DFT results

ωB97X-D3(BJ) gives the gas-phase oxidative addition Ru(C2H5)Cp(CO) + Si2H6 → Ru(C2H5)(SiH3)2Cp(CO) a net charge on the Ru atom in reactant 1 by Hirshfeld partitioning of 0.29 e, a Si–Si distance of the second reactant's reacting bond of 2.33 angstrom, a Mayer bond order of the reactive silicon–silicon bond in reactant 2 of 0.95 and a q(Si) (Hirshfeld, reacting atom of reactant 2) of 0.2 e.
r2SCAN+rVV10 gives free-standing rs-MgO(100) (bulk space group Fm-3m, thickness of 7 cation layers) (3×3 cell, bare, doped with 1 Ca for Mg per 79 Å² cell, dopants in the second cation layer) (remark: not checked against measurements) an average effective coordination number of Ca of 6.0, a mean Ca–ligand bond length of 2.217 angstrom, an average Bader charge of Ca of 1.46 e and a mean bond-vector change far from the dopant atoms of 0.00 angstrom.
scalar-relativistic r2SCAN gives an isolated pair of neutral N and Ni atoms (lowest electronic state found) an energy gap between the two lowest electronic configurations found at 0.5 Å of 0.93 eV, an energy gap between the two lowest electronic configurations found at 1 Å of 0.95 eV, an energy gap between the two lowest electronic configurations found at 1.1 Å of 0.79 eV, an energy gap between the two lowest electronic configurations found at 1.2 Å of 0.64 eV, an energy gap between the two lowest electronic configurations found at 1.3 Å of 0.52 eV and an energy gap between the two lowest electronic configurations found at 1.4 Å of 0.43 eV.
RPBE//rev-vdW-DF2 predicts that the reaction HCOOH* → HCOO* + H* on Ru(10-15) has an Ea from the adsorbed reactant of 0.38 eV and an ETS − E(gas-phase reactant) of -0.14 eV.
ωB97X-D3(BJ) predicts that gaseous Ir(SiH3)2(acac)(CO) (acac: acetylacetonate) has a total dipole moment of 5.02 D.
rev-vdW-DF2 gives an adlayer of NH3 on Si/Ti-terminated Ti5Si3(0001) (1.44 nm² cell) a work function Φ at 6.3 nm⁻² of 2.27 eV and a Δq_Bader per adsorbate (mean, negative for electron gain) at 6.3 nm⁻² of -0.10 e.
RPBE-D3//r2SCAN+rVV10 predicts that (benzene)(1,3-cyclohexadiene)ruthenium adsorbed on Si(100)-(2×1), with one Cl on each dimer atom (coverage 0.85 per nm², intact) (remark: not checked against measurements; the gap nearly closes, so it's sensitive to the cell and method) has an electronic adsorption energy ΔE_ads, exothermic negative of -0.53 eV.
optB88-vdW//rev-vdW-DF2 gives tmeda adsorbed on Co/Si-terminated CoSi(100) (tmeda: tetramethylethylenediamine) (remark: the same calculation in rev-vdW-DF2 missed its lab check) an adsorbate binding energy (negative = attractive) of -2.11 eV and a ΔEf (vs. CH4(g), NH3(g), H2(g)) of 3.60 eV.
RPBE//rev-vdW-DF2 predicts that H loss from cyclo[CCHCHCH(O)CHCH]* to the surface, giving cyclo[CCCHCH(O)CHCH]* + H*, on Mo(110) (remark: not checked against measurements) has a ΔE_rxn (species adsorbed separately) of -0.58 eV.
LAK on r2SCAN geometries predicts that an O atom (bonded to 2 Ga and 1 Zn; 2.82 Å from the defect) at an O vacancy holding two H (charge 0; as two H on metals; the missing O was bonded to 3 Ga; nearest metals Ga at 1.6 Å, Ga at 2.0 Å, Ga at 2.1 Å, Ga at 3.5 Å and Ga at 3.5 Å) in amorphous Ga-Zn oxide (Ga:Zn = 5:1) (remark: such values missed their lab check; a learned potential made the glass) has a ¹⁷O quadrupolar coupling constant C_Q of 2.61 MHz.
rev-vdW-DF2 predicts that the reaction CH3OH* → CH3O* + H* on Ni/Si-terminated NiSi(111) (remark: not checked against measurements) has a ΔE_rxn (species adsorbed separately) of -1.31 eV.
r²SCAN predicts that V_Si in α-quartz SiO2 (P3221) (net spin 0 μB at charge 0 and 1 μB at charge -1, in a metastable form at charge -1) (remark: a lower electronic state was found; one charge is never the lowest (negative U); such energies were too low in their lab check) has an E_abs for electron photoemission to the conduction band from q = -1 (vertical) of 6.08 eV and a vertical emission energy for radiative capture of a hole by the defect in charge state -1 of 0.52 eV.
ωB97M-V/C-PCM//B3LYP-D4 gives the aqueous oxidation of the Ge-Ge bond of GeH3-GeH3 (a cluster model of germanium) by H2O2 (3 further explicit waters, etchant at 1 mol/L, one-step oxidation) (remark: this method missed its lab check; the change with temperature is unreliable; B3LYP-D4 and ωB97M-V disagree, so the saddle may be misplaced; probably too high, as this functional overestimates saddles with a long O-O bond; ωB97M-V's barriers for Ge and SiGe are far above those from measured etch rates) a log10 of the per-bond transition state theory rate in s⁻¹ at 80 °C in 1 M etchant of -15.6.
DD-r2SCAN predicts that Al_Hf in monoclinic HfO2 (net spin 2 μB at charge +1 and 1 μB at charge 0) (remark: the same atoms are lower as another defect; such values missed their lab check) has a photon energy of vertical emission on electron capture at charge +1, if radiative of 4.31 eV.
r2SCAN + Boltzmann transport with a constant mean free path predicts that Cr3Si-type Nb3Os (r2SCAN structure) (remark: not checked against measurements) has a transverse orbital magnetoresistance ratio averaged over three axes for field times mean free path of 100 T nm of 1.4 %, a transverse orbital magnetoresistance ratio averaged over three axes for field times mean free path of 1000 T nm of 49 %, an orbital Δρ∥/ρ0 averaged over three axes at Bℓ = 100 T·nm of 0.74 % and an orbital Δρ∥/ρ0 averaged over three axes at Bℓ = 1000 T·nm of 16 %.
r2SCAN with half a core hole predicts that an O atom (of a hydroxyl; neighbours Zn at 1.97 Å (which has 4 O), In at 2.11 Å (6 O); H at 0.984 Å; 0.98 Å from the defect) at interstitial H (charge +1; as a hydroxyl; nearest metals Zn at 2.5 Å, In at 2.7 Å, Zn at 2.8 Å, Ga at 3.0 Å and Zn at 3.0 Å) in amorphous indium gallium zinc oxide with an atomic ratio of In:Ga:Zn = 1:3:2 (remark: such values missed their lab check; a learned potential made the glass) has an O K-edge XAS onset shift vs. the same atom in the defect-free structure of 2.32 eV and a shift in the center of gravity of the O K-edge absorption relative to the same atom without the defect of 1.46 eV.
rev-vdW-DF2 gives CH3NH2 on Si-terminated TaSi2(10-12) a change in zero-point energy upon adsorption of 0.09 eV, a net Bader charge of the adsorbate of 0.04 e, a Δφ on adsorption at 1.53 nm² per adsorbate of -0.66 eV and a largest harmonic frequency of the adsorbed species of 3392 cm^-1.
scalar-relativistic CCSD(T) gives an isolated pair of neutral Cs atoms (lowest electronic state found, relative to the separate atoms) (remark: not checked against measurements) a pair interaction energy at an interatomic distance of 4 Å of -0.229 eV.
PBEsol + Boltzmann transport with a constant relaxation time predicts that MnP-type PdSi (Pnma) (r2SCAN structure, axes b < a < c) (remark: the same calculation in r2SCAN missed its lab check on Hall coefficients for a constant mean free path) has an ordinary RH at 295 K (H ∥ a, low-field limit, negative if electron-like) of 0.585 ×10⁻¹⁰ m³/C, an ordinary Hall coefficient for B ∥ b and ωcτ ≪ 1 at 295 K (RH < 0 for electrons) of -2.91 ×10⁻¹⁰ m³/C, a low-field ordinary Hall coeff. (295 K, B ∥ c, n-type negative) of 0.608 ×10⁻¹⁰ m³/C and a 295 K ordinary Hall coeff. (low field, avg. over directions, − for electrons, + for holes) of -0.571 ×10⁻¹⁰ m³/C.
PBEsol on rescaled r2SCAN geometries gives a freestanding [111]-oriented nanowire, 0.94 nm in diameter, of TiN (Fm-3m) (54 atoms per repeat, as Ti27N27) (remark: functionals differ widely on its moments) a DOS at EF of 0.547 states/(eV atom).
r2SCAN+rVV10 gives bis(cyclopentadienyl)dihydridomolybdenum adsorbed on a full inhibitor layer of aniline (bound by aniline + OH* → C6H6N* + H2O; 4.5 per nm²), less one molecule per cell, on amorphous Al2O3 surface with an OH density of 7.2 nm⁻² (1.11 nm² cell) (remark: one patch of a glass that a learned potential made; the slab has a lower form) a d_min(H_molecule–C_inhibitor) of 2.72 angstrom, a height of the precursor's Mo relative to the undisturbed layer's topmost non-H atom of 2.3 angstrom and a net Bader charge on the adsorbed molecule of -0.01 e.
ωB97M-V/SMD//B3LYP-D4 with 12 explicit outer waters and a learned potential's vibrations gives the aqueous conversion of [Co(C2H6O7P2)(H2O)4] (octahedral, quartet, ligand bound by 2 phosphoryl O, protonated at alcohol O and phosphoryl O ×2) to [Co(C2H6O7P2)(H2O)5] (octahedral, quartet, ligand bound by 1 phosphoryl O, protonated at alcohol O and phosphoryl O ×2) (balanced by liquid water; ligand, in any protonation state: 1-hydroxyethane-1,1-diphosphonate) (remark: not checked against measurements; unsure by about 10 kJ/mol) a ΔG° at 25 °C of 20.0 kJ/mol.
GGA-PBEsol gives randomly distributed Si_Co substitutional defects in CoSi2 (Fm-3m) (12.1 per 100 lattice sites, or 36% of the Co sites) (remark: a cell changed shape, which a film might not allow) a DOS at EF of 0.29 states/(eV atom).
optB88-vdW//rev-vdW-DF2 gives CHCHC adsorbed on Hf/N-terminated HfN(100) (remark: the same calculation in rev-vdW-DF2 missed its lab check; the program warned about an electronic state) a formation energy relative to CH4(g) and H2(g) of 4.15 eV.